First-principles data

## nonpolar orthorhombic Pbcn polymorph of HfO2 at an Mn cation fraction of 6.25% and a compensating O-vacancy site fraction of 3.12%, relaxed lattice parameters and positions (zero stress), one Hf30Mn2O62 SQS, no configurational averaging
PBEsol results
remark: not checked against measurements
pseudocubic short-axis length: 4.935 Å
bpc (apc ≤ bpc ≤ cpc): 5.192 Å
largest of the three pseudocubic cell lengths: 5.648 Å

## the gas-phase dissociative ionization e⁻ + HfMe4 → HfMe3⁺ + CH3 + 2 e⁻
CCSD(T)//ωB97X-D3(BJ) results
remark: not checked against measurements
0 K thermochemical threshold energy: 9.77 eV